Within r²SCAN+rVV10, the reaction CH3* + H* → CH4(g) (recombinative desorption) at two top atoms that face each other across a trough (In-CH3 and P-H) on InP (110) surface, otherwise clean (1.47 nm² surface cell) is found to have a Bader atomic charge Q(In) of the reacting atom in the transition-state structure of 0.98 e, a Bader atomic charge Q(P) of the reacting atom in the transition-state structure of -0.76 e, a Bader atomic charge Q(H) of the reacting atom in the transition-state structure of 0.12 e and a Bader atomic charge Q(C) of the reacting atom in the transition-state structure of -0.42 e. Within r²SCAN+rVV10, the reaction N2H4(g) → NH2* + NH2* (dissociative adsorption; NH2 goes to the N atom and NH2 to the In atom) at two bonded surface atoms (bare In and bare N) on clean InN(10$\bar{1}$0) surface (1.61 nm² surface cell) is found to have a Bader atomic charge Q(In) of the reacting atom in the transition-state structure of 1.58 e. The reaction MeOH → OMe* + H* (dissociative adsorption) on bare InAs(110) (1.57 nm² cell) was studied in r²SCAN+rVV10, where its Bader atomic charge Q(In) of the reacting atom in the transition-state structure equals 1.03 e, its Bader atomic charge Q(As) of the reacting atom in the transition-state structure equals -0.52 e, its Bader atomic charge Q(O) of the reacting atom in the transition-state structure equals -1.14 e and its Bader atomic charge Q(H) of the reacting atom in the transition-state structure equals 0.04 e.